Crystal & Symmetry & System & Functional & Result \\
\hline
InGaAlP$_3$ & P6$_3$mc, #186 & - & r2SCAN meta-GGA & volume 22.1 Å³ per atom \\
LuWO$_4$ & P2/c, #13 & at a pressure of 5 GPa & r2SCAN meta-GGA & lowest optical phonon at the zone centre (negative if imaginary) 93.87 cm⁻¹ \\